First-principles data

Crystal & System & Theory & Remark & Mg 2p core level to amorphous InGaZnO$_{4}$ VBM energy separation (calibrated to one measured peak) [eV] \\
\hline
amorphous SiO2 on amorphous InGaZnO4 (model 2) & added Mg atom (bonded to 4 O at 1.93 to 2.02 Å; 4.1 Å into the amorphous InGaZnO4 from the interface) at Mg on Ga's site with added H (charge 0; 3.3 Å into the amorphous InGaZnO4 from the interface) in a stack & r²SCAN ΔSCF on HSE06 geometries & atoms' shifts narrowly missed their lab check; one small model of the interface & 47.82 \\